## Hf2Sn2SeS (space group P4mm)
N12 results
remark: without LO-TO splitting
highest-frequency Γ mode without LO–TO splitting: 272 cm⁻¹

## BaCaIn2Al2Te8 (space group P422), (001) in-plane biaxial strain of -1%
DFT (PBEsol) results
lowest optical phonon frequency at Γ (imaginary shown as negative): 38.48 cm⁻¹

## CaPtAl3 (space group I4mm)
DFT-LDA results
average volume per atom: 18.9 Å3/atom

## BeCdO2 (space group I-42d)
GW (G₀W₀@r²SCAN) results
computed smallest direct gap: 3.181 eV

## LiSn (space group P2/m)
rev-vdW-DF2 results
remark: doubtful: it includes the strain energy of another functional's geometry
formation energy per atom: -0.34 eV atom⁻¹
observed: LiSn (ζ): formation enthalpy = -70.2 kJ/mol

## MgHfZnGa (space group Pmmm)
AM05 results
computed energy gap: 0.00 eV

## In3GaAs3Sb (space group Pm)
PET-MAD-S 1.6 (machine-learned potential) results
average volume per atom: 28.5 Å3/atom

## GaAl3N2P2 (space group P3m1), (0001) in-plane biaxial strain of +4.5%
hybrid DFT (HSE06) results
average volume per atom: 16.2 Å3/atom

## Cd3Zn2S3Se2 (space group R3m)
Stillinger-Weber (force field) results
lowest optical phonon frequency at Γ (imaginary shown as negative): 50.10 cm⁻¹

## PbHg2MgTeS3 (space group P1)
PET-MAD-S 1.6 (machine-learned potential) results
Debye temperature derived from elastic moduli: 140.4 K

## BeZnO2 (space group I-42d)
DD-r²SCANH results
computed energy gap: 5.78 eV

## ordered Ge0.7Sn0.3 (space group Imm2)
hybrid DFT (HSE06) results
formation energy per atom: 0.05 eV atom⁻¹

## GaAlAsSb (space group R3m), +3% shear strain between [11-20] and [0001]
hybrid DFT (HSE06) results
computed energy gap: 0.46 eV

## HfV2O4 (space group I41/amd)
DFT-LDA results
remark: doubtful: it includes the strain energy of another functional's geometry
formation energy per atom: -2.86 eV atom⁻¹

## InSn2Te3 (space group P-3m1)
PET-MAD-S 1.6 (machine-learned potential) results
formation energy per atom: -0.31 eV atom⁻¹

## L12 ZrRh3
PET-MAD-S 1.6 (machine-learned potential) results
lowest optical phonon frequency at Γ (imaginary shown as negative): 158.7 cm⁻¹

## TaSbO (space group P21/c)
DFT-LDA results
computed energy gap: 0.00 eV

## Ba2Au2SnAs (space group P-6m2)
MACE-MPA-0 (machine-learned potential) results
shear modulus (VRH average): 22.54 GPa
polycrystalline Young's modulus (Hill): 57.04 GPa
elastic stiffness c11: 83.92 GPa
elastic stiffness c12: 38.22 GPa
elastic stiffness c13: 21.40 GPa
elastic stiffness c33: 51.81 GPa

## Pd4CuAl3 (space group P4/mmm)
PET-MAD-S 1.6 (machine-learned potential) results
remark: without LO-TO splitting
highest-frequency Γ mode without LO–TO splitting: 319 cm⁻¹

## MgBe2N2 (space group P-3m1)
MS2 results
computed smallest direct gap: 5.595 eV

## Ga4Al3PAs6 (space group R3m), +1.5% strain applied along the [0001] axis
hybrid DFT (HSE06) results
mean lateral strain ε_lat: -0.267 %

## Cd3HgZnSTe4 (space group Cm)
DFT (r2SCAN) results
mean nearest-neighbour (NN) distance of cadmium for a coordination number of 4: 2.801 Å
mean nearest-neighbour (NN) distance of mercury for a coordination number of 4: 2.742 Å

## Sc2CoIn (space group P4/mmm), -1.5% (100) biaxial strain, out-of-plane dimension fixed
hybrid DFT (HSE06) results
remark: without LO-TO splitting
highest-frequency Γ mode without LO–TO splitting: 269 cm⁻¹

## LiAg3I4 (space group I-42m), (001) in-plane biaxial strain of +2%
PET-OMAD-S (machine-learned potential) results
average volume per atom: 33.5 Å3/atom

## Ti5Ir (space group Cmmm)
r²SCAN+SOC results
average volume per atom: 16.0 Å3/atom

## ordered VSe1.25S0.75 (space group Cm)
r²SCAN+D3(BJ) results
formation energy per atom: -0.93 eV atom⁻¹

## Mg6Pd2Al (space group P-3m1)
r²SCAN+SOC results
density of states N(E) averaged over approximately E_F ± 0.2 eV: 0.257 states/eV per atom

## ordered In0.6Ga0.4Sb (space group R3m)
SG4 results
remark: doubtful: it includes the strain energy of another functional's geometry
formation energy per atom: -0.02 eV atom⁻¹

## Pt2Se2ClF3 (space group P1)
r²SCAN+rVV10 results
direction-averaged hole mass m_h (harmonic mean): 2.095 m_e
shear modulus (VRH average): 13.33 GPa
polycrystalline Young's modulus (Hill): 34.30 GPa
ν_VRH: 0.287

## Sc2Te3 (space group C2/c), at 6 GPa
DFT (PBEsol) results
density of states N(E) averaged over approximately E_F ± 0.2 eV: 0.149 states/eV per atom

## BaPdSbO6 (space group P312)
DFT (r2SCAN) results
remark: without LO-TO splitting
highest-frequency Γ mode without LO–TO splitting: 643 cm⁻¹

## gallium monobromide (GaBr) (space group C2/m)
HSE06+D3(BJ) results
computed energy gap: 1.13 eV